| compound | symmetry | functional | mean distance d_avg of the 6 nearest atoms from the W site [Å] |
|---|---|---|---|
| Sn3WS4Se4 | Pm, monoclinic | r2SCAN+rVV10 | 2.499 |
| NbWVS6 | Cm, monoclinic | rev-vdW-DF2 | 2.423 |
| WNb2Te6 | C2/m, monoclinic | r2SCAN+D3(BJ) | 2.805 |
| WF5 | C2/m, monoclinic | rev-vdW-DF2 | 1.927 |